Simulation summary

When a neutral Zn vacancy (next to 4 Ir and 8 Zn) in IrAu2Zn5 [C2/m] (32-atom cell, from the pure elements) is calculated with PBEsol (remark: doubtful), the defect formation energy is 0.2 eV.